First-principles data

formula	case	method	remark	smallest-magnitude principal value of the ²⁹Si hyperfine tensor [MHz]	median-magnitude eigenvalue of A(²⁹Si) [MHz]	largest-magnitude principal value of the ²⁹Si hyperfine tensor [MHz]
α-quartz silica	N-S pair (N_{O}–S_{O}), charge 0, spin 1/2, about C1 symmetry, nucleus: Si with 3 O at 1.60 to 1.61 Å and 1 S at 2.09 Å, 4.33 Å from the atom with the most spin	HSE	the isotropic part lacks core polarization	-2.99	-3.16	-6.89
β-silicon nitride	C-Si pair (C_{N}–Si_{N}), charge -1, spin 1/2, on the N site with 3 Si at a mean 1.73 Å and the N site with 3 Si at a mean 1.73 Å, about C1 symmetry, nucleus: Si with 3 N at 1.73 to 1.76 Å and 1 Si at 2.11 Å, with the most spin	HSE	this charge is never the stable one; the isotropic part lacks core polarization	-87.6	-92.4	-127